{"compound": "Br9 Cr2 Cs3 Na1", "space_group": "P-3m1", "method": "hybrid DFT (HSE06)", "magnitude of the largest Cr magnetic moment within atomic spheres [μB]": 3.28}
{"compound": "Bi2 Ga1 In6", "space_group": "Amm2", "method": "r2SCAN+rVV10", "volume per atom [Å^3/atom]": 27.5}
{"compound": "Rh1 Sc1 Sn2", "space_group": "Cmcm", "method": "DFT (r2SCAN)", "electric field gradient (EFG) Vzz at scandium nuclei [×10²¹ V/m²]": -1.62, "quadrupole asymmetry parameter for scandium": 0.80, "modulus of the scandium nuclear quadrupole coupling e²Qq/h [MHz]": 8.63, "highest Sc NQR frequency [MHz]": 1.72, "electric field gradient (EFG) Vzz at rhodium nuclei [×10²¹ V/m²]": 3.38, "quadrupole asymmetry parameter for rhodium": 0.93}
{"compound": "As1 Ca1 Co1 F1 O4", "space_group": "C2/c", "method": "r2SCAN+U", "mean combined spin moment of each Co atom and the polarization it induces [μB]": 3}
{"compound": "CoRh5", "space_group": "P2/m", "method": "DFT (r2SCAN)", "density of states at the Fermi energy [per eV per atom]": 1.11}
{"compound": "Au2 Pd1 Zn3", "space_group": "P4/mmm", "method": "DFT (r2SCAN)", "electric field gradient (EFG) Vzz at palladium nuclei [×10²¹ V/m²]": 2.28, "quadrupole asymmetry parameter for palladium": 0.00, "modulus of the palladium nuclear quadrupole coupling e²Qq/h [MHz]": 36.4, "highest Pd NQR frequency [MHz]": 10.9}
{"compound": "Ag1 F4 Mg1", "space_group": "P2₁/c", "method": "hybrid DFT (HSE06)", "magnitude of the largest Ag magnetic moment within atomic spheres [μB]": 0.63, "magnitude of the largest F magnetic moment within atomic spheres [μB]": 0.10}
{"compound": "SrCaMnS3", "space_group": "Pnma", "method": "hybrid DFT (HSE06)", "calculated minimum direct band gap [eV]": 3.08}
{"compound": "NH4LiPO3F", "space_group": "P21/c", "method": "r2SCAN+rVV10", "CB effective mass me* at 25° from the a* direction [m_0]": 0.52, "electron mass parallel to the b-axis [m_0]": 0.53, "me* at 4° from [10−1] [m_0]": 0.54}
{"compound": "Nb2 O9 Ra3 V1", "space_group": "P-3m1", "method": "r2SCAN+U", "largest local spin moment inside an integration sphere [μB]": 2.12}
{"compound": "Ga5 Ta2", "space_group": "P4/mbm", "method": "DFT (r2SCAN)", "unscreened Drude plasma energy [eV]": 3.45, "minimum unscreened plasma energy over polarizations [eV]": 3.36, "lowest plasmon energy [eV]": 16.48, "absorptance averaged over the solar spectrum in the opaque limit [%]": 43, "VLT (10 nm film) [%]": 21, "width of the hyperbolic region [eV]": 0.00}
{"compound": "CoMn5O12", "space_group": "C2/m", "method": "r2SCAN+U+rVV10", "volume per atom [Å^3/atom]": 10.3}